Relaxed structures from a DFT study of these cases:
- W on Zn's site with added H near the interface of amorphous Al2O3 on amorphous InGaZn4O7
- W on Zn's site near the interface of amorphous Al2O3 on amorphous InGaZn4O7

They can include metastable forms and reference structures, such as a clean host or a free molecule. Learned potentials proposed many of the starting structures, and made any amorphous part.

A periodic cell (Al52Ga11In11O155WZn43, charge +3, net moment 1 μB), relaxed in r2SCAN:
273
Lattice="11 0 0 0 11 0 0 0 25.5228" pbc="T T T"
Al 3.618 1.361 0.065
Zn 3.554 4.404 0.054
Zn 0.551 1.346 0.214
O 5.527 3.942 0.171
O 8.539 7.729 0.17
Al 10.673 4.58 0.358
Zn 2.217 6.991 0.413
Zn 10.495 7.908 0.415
Zn 5.083 8.653 0.388
Ga 6.64 0.498 0.522
In 7.531 5.802 0.647
O 6.986 9.725 0.582
O 3.205 8.857 0.8
Zn 8.607 2.33 1.406
O 6.013 7.189 1.425
O 2.971 5.598 1.45
O 3.925 1.902 1.724
O 10.407 1.579 1.833
O 6.856 1.389 2.121
O 7.754 4.011 2.071
O 0.878 7.603 2.055
In 7.731 8.45 2.121
O 10.831 4.48 2.159
In 5.696 3.211 2.256
Zn 4.445 6.536 2.358
Zn 1.339 5.701 2.596
O 8.745 6.647 2.629
Zn 2.337 8.905 2.637
Zn 10.687 10.912 2.785
O 9.513 9.387 2.947
O 1.647 10.692 3.045
Ga 3.023 0.963 3.064
Zn 0.322 2.782 3.169
O 4.88 4.893 3.299
Zn 10.447 7.672 3.447
In 8.956 4.824 3.643
O 3.786 7.909 3.618
O 6.926 9.593 3.646
O 4.383 -0.001 3.834
Zn 6.288 0.621 3.828
O 2.131 2.424 3.872
O 5.417 2.525 4.406
Zn 5.218 9.011 4.416
O 1.944 5.436 4.466
In 3.463 3.853 4.609
Ga 8.62 10.022 4.595
O 10.2 3.361 4.737
O 0.925 8.351 4.748
O 10.257 0.174 4.79
Zn 5.72 5.804 4.793
O 9.959 6.29 5.1
Zn 2.601 7.283 5.056
Zn 1.011 10.298 5.159
O 7.627 0.454 5.342
O 7.539 5.042 5.25
O 6.329 7.415 5.564
Zn 4.284 0.604 5.703
Zn 9.361 1.606 5.836
In 0.395 4.808 5.786
O 8.891 8.656 5.813
Ga 8.105 6.875 5.879
O 4.618 4.723 6.081
O 2.419 0.284 6.151
In 6.402 3.307 6.155
O 5.015 9.796 6.205
In 10.761 7.911 6.485
Zn 1.387 1.7 6.764
O 1.804 3.578 6.8
O 3.23 7.729 6.829
Zn 6.578 10.857 6.889
O 5.323 1.53 7.124
O 8.137 2.488 7.095
Zn 5.259 8.14 7.163
O 0.764 9.488 7.306
Zn 2.817 9.645 7.36
O 0.603 6.19 7.456
O 10.667 1.513 7.558
O 8.694 6.896 7.718
Zn 4.663 5.162 7.962
O 6.235 4.087 8.213
Zn 2.366 6.775 8.233
Zn 9.62 2.908 8.422
Zn 10.93 10.78 8.43
O 5.598 6.83 8.527
O 6.737 9.81 8.489
Zn 4.081 1.217 8.628
Zn 6.867 2.304 8.685
Ga 1.947 3.753 8.663
Zn 7.29 5.68 8.758
Zn 10.303 5.774 8.918
O 3.853 10.312 8.882
In 8.26 8.55 8.978
O 8.824 4.566 9.233
O 3.146 5.058 9.185
O 2.508 2.126 9.271
O 0.365 4.025 9.526
O 9.454 10.124 9.621
O 2.572 7.63 9.917
O 5.583 1.494 9.975
O 8.496 2.115 9.985
O 1.099 10.626 9.995
Zn 5.801 10.416 10.129
O 10.533 7.088 10.337
Zn 5.566 7.467 10.338
O 7.575 7.2 10.429
In 2.897 9.622 10.62
Ga 8.685 0.472 10.778
Ga 8.446 3.781 10.9
In 1.445 1.393 10.962
Ga 1.199 7.251 11.036
Zn 3.581 5.283 11.131
Zn 10.711 9.754 11.238
O 6.692 4.029 11.3
O 4.858 9.059 11.271
Ga 5.534 2.607 11.394
Zn 0.385 4.469 11.438
O 7.271 10.612 11.477
Zn 9.033 7.014 11.706
O 10.237 0.673 11.765
O 3.035 0.352 11.916
O 9.526 4.901 11.914
O 5.027 6.327 11.88
O 1.253 8.778 12.038
O 1.798 5.768 12.058
O 4.087 3.589 12.167
O 0.732 2.779 12.316
Zn 6.567 5.471 12.669
O 9.479 8.738 12.654
Zn 4.813 7.989 12.931
O 5.428 1.614 13.015
O 8.28 2.254 12.98
Zn 7.728 9.551 12.98
Ga 10.078 1.978 13.175
Al 3.958 0.512 13.354
Zn 0.134 8.544 13.657
O 7.994 6.374 13.752
Zn 9.449 5.186 13.882
Al 2.126 6.114 13.854
O 3.174 7.535 13.918
W 4.447 3.283 14.072
O 6.4 8.481 14.079
Zn 1.463 2.585 14.159
O 6.177 4.25 14.174
Ga 7.104 1.738 14.287
O 2.772 4.453 14.255
O 0.426 6.655 14.32
O 0.1 1.132 14.414
O 3.205 1.769 14.355
O 10.39 3.681 14.426
O 4.232 10.054 14.364
O 7.211 10.812 14.663
O 1.306 9.597 14.837
Al 2.924 8.922 14.982
Al 7.416 7.401 15.16
O 5.551 2.143 15.344
Al 5.808 9.815 15.308
Al 0.314 10.877 15.561
O 8.149 1.789 15.914
Al 6.223 4.708 15.923
O 9.688 10.127 15.929
O 4.499 4.166 15.987
Al 10.739 3.722 16.119
O 2.196 6.113 16.075
O 6.257 6.439 16.093
Al 0.485 6.676 16.111
Al 8.223 0.076 16.151
O 1.475 3.192 16.203
Al 2.768 4.416 16.236
O 8.908 7.392 16.252
O 3.236 8.437 16.648
O 6.654 8.833 16.596
O 7.765 4.326 16.732
O 10.47 5.383 16.697
O 5.315 10.928 16.695
O 0.897 0.484 17.026
Al 5.016 1.652 16.986
O 0.395 8.184 17.049
Al 9.706 8.76 17.073
O 10.008 2.841 17.351
Al 1.625 1.934 17.537
Al 8.136 2.657 17.501
Al 8.817 5.594 17.513
Al 3.335 6.529 17.574
O 3.388 1.587 17.775
Al 6.308 7.422 17.755
O 7.755 10.947 17.846
Al 1.944 8.791 17.864
O 6.219 2.532 18.014
O 2.991 4.757 17.964
Al 6.134 10.233 18.115
O 4.927 6.463 18.362
O 7.683 6.571 18.497
O 2.316 7.303 18.695
O 9.533 9.438 18.691
O 2.289 10.16 18.858
O 1.184 2.892 18.95
O 5.787 8.757 18.989
O 8.769 1.958 19.115
O 9.225 4.647 19.057
Al 10.251 3.106 19.16
Al 8.971 0.184 19.299
Al 3.41 0.498 19.273
O 5.182 0.249 19.361
Al 2.513 4.167 19.576
Al 5.782 3.076 19.651
O 6.453 4.686 20.002
O 3.971 3.036 20.062
O 1.099 5.313 20.071
Al 8.152 5.634 20.118
Al 5.173 5.902 20.059
Al 10.011 8.56 20.118
O 0.732 8.488 20.179
O 10.685 0.306 20.262
Al 1.943 7.005 20.391
O 9.257 7.065 20.421
Al 1.215 10.219 20.445
O 3.555 5.54 20.613
Al 4.979 8.635 20.586
O 7.774 10.779 20.579
O 2.477 0.503 20.803
Al 6.156 0.373 20.977
O 10.547 3.052 20.963
O 3.268 8.338 21.003
O 5.986 2.119 21.122
O 5.834 7.15 21.139
Al 0.553 4.407 21.459
Al 10.761 1.45 21.71
O 9.556 9.222 21.689
O 5.292 9.973 21.653
Al 4.338 2.628 21.832
O 2.177 3.792 22.015
O 8.39 5.546 21.988
O 1.815 6.635 22.161
Al 9.019 7.294 22.184
Al 8.416 10.485 22.262
O 0.955 10.134 22.365
O 9.241 1.135 22.541
Al 3.28 5.331 22.512
Al 2.375 0.36 22.602
O 4.022 1.148 22.75
O 4.721 4.095 22.789
Al 2.969 8.075 22.784
O 6.822 0.349 22.95
O 1.09 1.652 22.957
O 10.768 4.83 22.992
O 7.62 7.961 22.973
O 4.212 6.828 23.138
Al 5.971 7.224 23.065
Al 8.935 4.598 23.347
O 10.432 7.5 23.271
O 7.542 3.391 23.391
Al 10.616 9.329 23.38
Al 5.055 10.555 23.402
O 3.253 9.861 23.501
Al 7.896 1.678 23.554
Al 0.809 6.359 23.687
Al 1.664 3.276 23.785
O 8.946 9.953 23.926
Al 6.033 4.23 23.991
O 2.28 5.088 24.09
O 5.747 8.867 24.092
O 6.556 5.887 24.168
O 1.938 7.869 24.248
Al 7.687 8.876 24.56
O 3.065 2.743 24.736
Al 2.116 9.584 25.033
O 5.043 0.416 25.098
O 0.423 3.176 25.13
O 9.059 4.72 25.137
O 0.292 9.548 25.089
O 7.996 1.481 25.277
O 0.326 6.147 25.438
O 2.172 0.338 25.518

A periodic cell (Al52Ga11In11O155WZn43, charge +3, net moment 1 μB), relaxed in r2SCAN:
273
Lattice="11 0 0 0 11 0 0 0 25.5228" pbc="T T T"
O 2.194 0.335 0.018
Al 3.632 1.369 0.048
Zn 3.586 4.408 0.04
Zn 0.565 1.343 0.182
O 5.544 3.933 0.167
O 8.56 7.756 0.176
Zn 2.272 6.956 0.346
Al 10.688 4.593 0.35
Zn 10.521 7.914 0.407
Zn 5.099 8.646 0.382
Ga 6.652 0.504 0.512
O 6.999 9.732 0.596
In 7.553 5.821 0.652
O 3.216 8.839 0.785
Zn 8.637 2.314 1.398
O 3.001 5.602 1.444
O 6.027 7.203 1.438
O 3.968 1.894 1.71
O 10.439 1.562 1.83
O 6.891 1.365 2.125
O 7.782 3.988 2.059
O 10.86 4.473 2.149
O 0.88 7.603 2.091
In 7.755 8.454 2.131
In 5.735 3.194 2.248
Zn 4.475 6.517 2.366
Zn 1.366 5.704 2.572
O 8.728 6.618 2.6
Zn 2.368 8.877 2.605
Zn 10.689 10.899 2.776
Ga 3.071 0.95 3.031
O 9.545 9.358 3.004
O 1.68 10.679 3.034
Zn 0.357 2.774 3.16
O 4.905 4.867 3.301
Zn 10.482 7.651 3.488
In 8.983 4.805 3.619
O 3.806 7.898 3.619
O 6.968 9.574 3.687
Zn 6.347 0.604 3.842
O 4.414 10.972 3.825
O 2.172 2.394 3.856
O 5.486 2.487 4.395
O 1.97 5.434 4.449
Zn 5.245 8.986 4.404
In 3.478 3.836 4.609
O 10.239 3.36 4.723
Ga 8.674 9.983 4.653
O 10.319 0.153 4.817
Zn 5.789 5.742 4.791
O 0.986 8.397 4.83
Zn 1.131 10.353 5.042
O 9.986 6.328 5.063
Zn 2.639 7.263 5.061
O 7.598 4.985 5.258
O 7.676 0.404 5.394
O 6.41 7.369 5.537
Zn 4.312 0.543 5.684
In 0.408 4.813 5.758
Zn 9.434 1.553 5.898
Ga 8.183 6.826 5.895
O 8.944 8.653 5.93
In 6.468 3.239 6.146
O 4.668 4.663 6.07
O 2.452 0.21 6.216
O 4.997 9.718 6.227
In 10.849 7.976 6.553
O 1.839 3.555 6.734
O 3.281 7.636 6.847
Zn 1.455 1.656 6.861
Zn 6.621 10.716 6.897
O 5.409 1.416 7.076
O 8.229 2.479 7.119
Zn 5.327 8.023 7.117
O 0.589 6.155 7.437
Zn 2.902 9.554 7.382
O 10.727 1.437 7.626
O 8.689 6.754 7.74
O 0.898 9.329 7.672
Zn 4.656 5.062 7.951
O 6.235 3.991 8.207
Zn 2.328 6.771 8.25
Zn 4.183 1.138 8.549
Zn 9.707 2.836 8.524
O 5.596 6.705 8.493
O 6.767 9.587 8.464
Ga 1.985 3.773 8.584
Zn 0.094 10.784 8.613
Zn 6.985 2.27 8.687
Zn 7.302 5.552 8.794
Zn 10.246 5.697 8.89
In 8.383 8.419 9.026
O 3.895 10.219 9.012
O 2.611 2.11 9.069
O 3.16 5.056 9.205
O 8.812 4.434 9.348
O 0.402 4.009 9.451
O 9.481 10.077 9.652
O 5.655 1.439 9.909
O 2.41 7.557 9.959
Zn 5.663 10.273 10.009
O 8.527 2.004 10.057
O 10.374 7.12 10.235
Zn 5.583 7.493 10.187
O 1.149 10.864 10.29
O 7.488 7.066 10.407
Ga 8.475 0.297 10.711
In 2.83 9.48 10.725
In 2.069 1.587 11.032
Ga 8.436 3.659 11.059
Ga 1.002 7.205 11.055
Zn 3.404 5.2 11.196
Ga 5.451 2.555 11.294
O 6.625 3.974 11.337
Zn 10.719 9.875 11.33
Zn 0.344 4.367 11.385
O 4.694 8.529 11.412
O 7.017 10.448 11.366
Zn 8.933 6.939 11.708
O 3.509 0.229 11.758
O 3.767 3.241 11.765
O 9.551 4.928 11.884
O 1.119 8.744 12.049
O 9.64 0.26 12.139
O 0.609 2.591 12.132
O 1.643 5.743 12.092
O 9.298 8.588 12.711
Zn 6.604 5.228 12.834
O 4.648 5.432 12.807
O 8.404 2.579 12.896
Ga 10.084 1.8 13.011
Zn 7.702 9.655 12.983
Zn 4.787 7.61 13.128
O 5.492 1.798 13.173
Al 4.074 0.559 13.345
O 7.973 6.227 13.687
Zn 10.943 8.604 13.706
O 3.091 1.933 13.829
W 4.254 3.538 13.826
Zn 9.675 5.312 13.824
O 3.005 7.568 13.898
Al 1.955 6.144 14.006
O 6.356 8.453 14.099
Ga 7.139 2.162 14.162
Zn 1.301 2.714 14.191
O 2.6 4.438 14.203
O 0.222 6.707 14.278
O 0.073 1.197 14.385
O 4.17 10.124 14.381
O 10.563 3.807 14.47
O 6.154 3.937 14.463
O 7.14 10.894 14.537
O 1.21 9.658 14.802
Al 2.835 8.974 14.945
Al 7.608 7.433 14.967
Al 5.773 9.881 15.257
Al 0.28 10.972 15.559
O 7.85 1.929 15.838
O 4.229 2.97 15.789
O 9.1 7.774 15.87
O 9.63 10.378 15.943
Al 8.081 0.196 16.049
O 4.364 5.447 15.976
O 1.888 6.005 15.993
Al 6.074 4.951 16.071
O 6.66 6.591 16.147
Al 0.237 6.75 16.102
Al 10.729 3.813 16.194
Al 2.874 4.348 16.212
O 1.439 3.207 16.272
O 5.314 0.214 16.556
O 3.208 8.422 16.567
O 10.217 5.461 16.719
O 6.55 9.072 16.666
O 7.516 4.308 16.939
O 0.843 0.526 17.043
Al 9.726 8.953 17.009
Al 4.749 1.813 17.058
O 0.37 8.249 17.071
O 9.829 2.91 17.326
Al 3.493 6.45 17.371
Al 1.543 1.967 17.592
Al 7.953 2.613 17.551
Al 8.688 5.428 17.664
O 7.715 0.15 17.791
Al 6.413 7.555 17.763
O 3.241 1.558 17.936
O 3.074 4.67 17.944
Al 1.967 8.681 17.86
O 6.057 2.552 18.05
Al 6.089 10.347 18.016
O 5.036 6.542 18.337
O 7.784 6.676 18.517
O 2.432 7.183 18.6
O 9.448 9.481 18.672
O 2.275 10.081 18.837
O 1.058 2.947 18.959
O 5.855 8.866 19
O 8.698 1.994 19.169
Al 10.165 3.107 19.194
O 9.175 4.638 19.193
Al 8.932 0.215 19.283
O 5.137 0.262 19.335
Al 3.362 0.405 19.29
Al 2.496 4.187 19.538
Al 5.715 3.138 19.689
O 6.438 4.737 20.017
Al 5.171 5.971 20.024
O 3.929 3.096 20.11
O 1.112 5.317 20.061
O 0.726 8.45 20.088
Al 9.99 8.558 20.072
O 10.672 0.311 20.244
Al 8.129 5.686 20.204
Al 2.009 6.977 20.322
Al 1.189 10.181 20.417
O 9.283 7.062 20.468
O 3.56 5.592 20.602
Al 5.006 8.679 20.559
O 7.754 10.8 20.571
O 2.441 0.467 20.795
Al 6.134 0.397 20.937
O 10.52 3.06 21.001
O 3.282 8.36 20.959
O 5.946 2.137 21.126
O 5.855 7.194 21.129
Al 0.552 4.414 21.446
O 5.276 10.012 21.646
Al 10.756 1.449 21.703
O 9.556 9.232 21.665
Al 4.298 2.653 21.852
O 2.171 3.805 22.036
O 8.36 5.594 22.047
O 1.82 6.663 22.131
Al 9.032 7.337 22.207
Al 8.406 10.492 22.247
O 0.954 10.102 22.345
O 9.238 1.135 22.534
Al 3.285 5.361 22.502
Al 2.362 0.346 22.587
Al 2.959 8.097 22.741
O 3.989 1.164 22.756
O 4.717 4.116 22.805
O 6.821 0.363 22.955
O 1.085 1.637 22.959
O 10.776 4.865 22.981
O 7.621 7.996 22.98
O 4.212 6.863 23.119
Al 5.973 7.254 23.062
O 10.434 7.528 23.298
O 7.556 3.408 23.394
Al 8.954 4.61 23.351
Al 10.62 9.349 23.381
Al 5.061 10.577 23.393
Al 7.899 1.689 23.545
O 3.251 9.873 23.491
Al 0.815 6.382 23.665
Al 1.664 3.287 23.779
O 8.955 9.97 23.918
Al 6.046 4.253 23.988
O 2.295 5.118 24.092
O 5.751 8.894 24.095
O 6.534 5.92 24.192
O 1.94 7.886 24.227
Al 7.698 8.899 24.565
O 3.05 2.754 24.749
Al 2.13 9.587 25.025
O 5.057 0.43 25.087
O 0.413 3.18 25.112
O 9.075 4.745 25.137
O 0.305 9.571 25.093
O 8.009 1.487 25.27
O 0.353 6.16 25.438

A periodic cell (Al52Ga11In11O155WZn43, charge +3, net moment 1 μB), relaxed in r2SCAN:
273
Lattice="11 0 0 0 11 0 0 0 25.5228" pbc="T T T"
O 2.168 0.317 0.041
Al 3.604 1.351 0.08
Zn 3.555 4.386 0.053
Zn 0.534 1.312 0.214
O 5.517 3.905 0.18
O 8.542 7.73 0.193
Al 10.674 4.561 0.369
Zn 2.232 6.964 0.41
Zn 10.503 7.89 0.407
Zn 5.083 8.641 0.409
Ga 6.634 0.496 0.525
O 6.99 9.725 0.608
In 7.534 5.796 0.657
O 3.208 8.836 0.82
Zn 8.61 2.32 1.416
O 6.019 7.18 1.449
O 2.981 5.577 1.459
O 3.917 1.895 1.74
O 10.405 1.557 1.85
O 6.853 1.379 2.134
O 7.747 3.993 2.082
O 0.884 7.582 2.057
In 7.739 8.437 2.136
O 10.837 4.459 2.169
In 5.685 3.188 2.264
Zn 4.454 6.504 2.368
Zn 1.347 5.684 2.596
O 8.75 6.627 2.638
Zn 2.343 8.871 2.651
Zn 10.695 10.891 2.798
O 9.521 9.364 2.977
Ga 3.028 0.934 3.07
O 1.654 10.662 3.067
Zn 0.333 2.761 3.17
O 4.885 4.861 3.321
Zn 10.458 7.645 3.442
In 8.962 4.802 3.641
O 3.796 7.873 3.635
O 6.939 9.556 3.68
Zn 6.313 0.568 3.815
O 4.402 10.957 3.809
O 2.131 2.389 3.895
Zn 5.209 8.994 4.423
O 5.375 2.474 4.451
O 1.949 5.418 4.467
In 3.456 3.832 4.636
Ga 8.643 9.993 4.623
O 10.212 3.349 4.739
O 0.95 8.322 4.743
O 10.28 0.15 4.808
Zn 5.725 5.798 4.801
O 9.962 6.284 5.103
Zn 2.621 7.249 5.079
O 7.545 5.023 5.247
Zn 1.05 10.274 5.157
O 7.637 0.425 5.351
O 6.351 7.398 5.588
Zn 4.335 0.641 5.662
Zn 9.375 1.591 5.823
In 0.397 4.802 5.786
Ga 8.129 6.849 5.884
O 8.907 8.648 5.869
O 2.475 0.284 6.133
O 4.636 4.71 6.091
In 6.412 3.3 6.153
O 4.98 9.776 6.217
In 10.796 7.902 6.482
Zn 1.389 1.689 6.67
O 1.84 3.561 6.751
O 3.252 7.683 6.855
Zn 6.58 10.804 6.88
O 5.375 1.489 7.147
O 8.166 2.501 7.063
Zn 5.287 8.112 7.183
O 0.828 9.476 7.28
Zn 2.905 9.635 7.313
O 10.7 1.502 7.529
O 0.613 6.178 7.461
O 8.704 6.838 7.72
Zn 4.67 5.139 7.973
O 6.232 4.044 8.236
Zn 2.368 6.766 8.271
Zn 9.649 2.899 8.396
Zn 10.992 10.776 8.394
O 6.739 9.738 8.47
Zn 4.104 1.153 8.612
Zn 6.886 2.25 8.642
Ga 1.973 3.707 8.615
O 5.607 6.793 8.553
Zn 7.297 5.642 8.749
Zn 10.314 5.75 8.927
In 8.289 8.508 8.942
O 3.908 10.244 8.901
O 2.555 2.094 9.234
O 8.83 4.542 9.232
O 3.137 5.026 9.169
O 0.378 3.969 9.46
O 9.475 10.105 9.558
O 8.497 2.078 9.925
O 5.614 1.42 9.963
O 2.604 7.53 10.004
O 1.169 10.589 9.955
Zn 5.809 10.346 10.114
O 10.562 7.074 10.341
O 7.593 7.19 10.421
Zn 5.594 7.424 10.37
In 2.934 9.548 10.624
Ga 8.721 0.443 10.72
In 1.538 1.35 10.931
Ga 8.483 3.718 10.888
Zn 3.533 5.303 11.115
Ga 1.2 7.215 11.127
Zn 10.739 9.736 11.152
Ga 5.566 2.544 11.344
O 4.895 9.001 11.328
O 6.739 3.945 11.375
Zn 0.46 4.404 11.367
O 7.269 10.68 11.473
O 10.306 0.689 11.652
Zn 9.053 6.994 11.684
O 9.613 4.811 11.846
O 3.173 0.329 11.859
O 5.019 6.263 11.896
O 4.092 3.489 12.011
O 1.253 8.806 12.03
O 1.773 5.714 12.123
O 0.87 2.749 12.292
O 9.444 8.789 12.546
Zn 6.575 5.423 12.654
O 8.414 2.275 12.858
Zn 7.671 9.489 12.893
Zn 4.742 7.885 12.988
Ga 10.216 1.988 13.061
O 5.528 1.635 13.191
Al 3.995 0.448 13.352
O 8.051 6.296 13.578
Zn 0.052 8.656 13.621
Zn 9.665 5.239 13.763
W 4.36 3.327 13.927
O 3.036 7.511 13.898
Al 1.948 6.097 13.994
Ga 7.256 1.614 14.054
O 0.154 6.715 14.11
O 6.417 8.429 14.089
O 3.25 1.775 14.237
O 0.157 1.083 14.312
Zn 1.446 2.59 14.258
O 5.897 4.32 14.265
O 2.828 4.428 14.265
O 10.488 3.655 14.395
O 4.205 9.996 14.364
O 7.227 10.766 14.578
O 1.246 9.591 14.867
Al 7.617 7.35 14.968
Al 2.853 8.868 14.997
Al 5.79 9.813 15.281
Al 0.314 10.937 15.569
O 7.796 1.839 15.835
O 1.653 5.926 15.844
O 9.145 7.763 15.825
O 4.568 3.205 16.03
Al 0.043 6.77 15.955
O 9.668 10.359 16.004
Al 8.11 0.131 16.144
Al 10.722 3.795 16.122
Al 5.877 4.897 16.095
O 4.263 5.692 16.081
O 1.476 3.232 16.221
Al 2.837 4.521 16.213
O 6.706 6.495 16.167
O 5.343 0.18 16.552
O 10.068 5.417 16.551
O 3.2 8.369 16.633
O 6.527 8.995 16.687
O 7.386 4.228 16.925
O 0.877 0.57 17.015
Al 9.736 8.914 17.04
Al 4.839 1.805 17.12
O 0.345 8.168 17.076
O 9.822 2.902 17.265
Al 7.946 2.585 17.537
Al 3.585 6.503 17.536
Al 1.6 1.996 17.555
Al 8.594 5.35 17.589
O 7.706 0.037 17.846
Al 6.445 7.499 17.8
O 3.28 1.544 17.919
Al 1.914 8.634 17.884
O 3.007 4.74 17.962
Al 6.067 10.287 18.043
O 6.142 2.422 18.179
O 5.106 6.494 18.455
O 7.828 6.639 18.516
O 2.453 7.197 18.68
O 9.462 9.432 18.701
O 2.215 10.066 18.826
O 1.075 2.949 18.923
O 5.872 8.815 19.036
O 8.757 1.93 19.116
Al 10.188 3.072 19.145
O 9.167 4.583 19.124
O 5.098 0.189 19.348
Al 8.935 0.165 19.313
Al 3.329 0.369 19.274
Al 2.501 4.193 19.553
Al 5.748 3.107 19.749
O 3.943 3.102 20.103
O 6.481 4.7 20.075
O 1.115 5.301 20.099
Al 5.208 5.924 20.136
O 0.724 8.421 20.118
Al 9.992 8.513 20.101
Al 8.183 5.63 20.194
O 10.659 0.27 20.269
Al 2.003 6.966 20.38
Al 1.174 10.157 20.435
O 9.308 7.01 20.491
O 3.569 5.574 20.647
Al 5.002 8.648 20.595
O 7.739 10.788 20.596
O 2.432 0.44 20.797
Al 6.106 0.361 20.946
O 10.527 3.028 20.966
O 3.279 8.342 21.005
O 5.912 2.092 21.172
O 5.857 7.18 21.197
Al 0.555 4.366 21.459
Al 10.735 1.428 21.706
O 9.533 9.196 21.679
O 5.269 9.984 21.677
Al 4.243 2.635 21.865
O 2.186 3.755 22.043
O 8.376 5.546 22.053
O 1.819 6.639 22.17
Al 9.022 7.294 22.229
Al 8.393 10.469 22.268
O 0.946 10.07 22.357
O 9.221 1.119 22.544
Al 3.279 5.336 22.537
Al 2.345 0.317 22.598
O 3.962 1.139 22.77
O 4.707 4.092 22.817
Al 2.958 8.074 22.788
O 6.813 0.327 22.997
O 1.063 1.612 22.96
O 10.779 4.803 22.998
O 7.621 7.954 23.019
Al 5.965 7.232 23.108
O 4.204 6.833 23.166
O 10.431 7.493 23.31
O 7.541 3.377 23.409
Al 8.948 4.569 23.37
Al 10.613 9.317 23.394
Al 5.046 10.561 23.418
O 3.239 9.851 23.521
Al 7.885 1.66 23.567
Al 0.813 6.347 23.693
Al 1.642 3.254 23.796
O 8.952 9.946 23.932
Al 6.03 4.218 24.005
O 2.272 5.078 24.103
O 5.742 8.87 24.119
O 6.53 5.881 24.21
O 1.932 7.858 24.266
Al 7.689 8.884 24.585
O 3.035 2.727 24.757
O 5.032 0.416 25.114
O 0.399 3.146 25.136
O 0.291 9.548 25.102
Al 2.117 9.569 25.056
O 9.06 4.707 25.156
O 8.001 1.472 25.293
O 0.329 6.125 25.448
